Q: What does r2SCAN ΔSCF on r2SCAN+rVV10 geometries give for a surface Ti atom (bonded to 5 N, and to Co of the adsorbate; 0.1 Å below the adsorbate-free surface's top heavy atom) beside intact adsorbed CoCp(CO)2 on bare TiN (100) substrate (surface coverage 0.86 nm⁻²) (remark: its lab check passed, but had no case like this; partly dissociated, with a bond stretched by over 18%; its calibration, in a metal, may not carry over)?
A: The Fermi-referenced Ti 2p3/2 XPS binding energy calibrated to a single measured peak is 454.92 eV.

Task: estimate the r2SCAN ΔSCF on r2SCAN+rVV10 geometries result for a surface Ti atom (bonded to 7 Si, and to F of the adsorbate; level with the adsorbate-free surface's top heavy atom) beside intact adsorbed SiF4 on clean C54 TiSi₂(001) surface (surface coverage 0.64 nm⁻²) (remark: its lab check passed, but had no case like this; the thin slab distorts; the surface is metastable, as it has a lower form; its calibration, in a metal, may not carry over; a bond of the surface opens).
Answer: Fermi-referenced Ti 2p3/2 XPS binding energy calibrated to a single measured peak 454.13 eV

Task: estimate the PBEsol ΔSCF on r2SCAN+rVV10 geometries result for a surface Ti atom (bonded to 5 O; 0.6 Å below the surface's top heavy atom; one of 9 alike) of bare, unpassivated (001) surface of the anatase polymorph of TiO₂ (remark: the real surface's full reconstruction is left out; its calibration, in a metal, may not carry over; less sure, as electrons probably drifted into a level that the hole pulls down; less sure for a transition metal in a compound).
Answer: Ti 2p3/2 binding energy (referenced to the vacuum level, calibrated to one measured line) 462.19 eV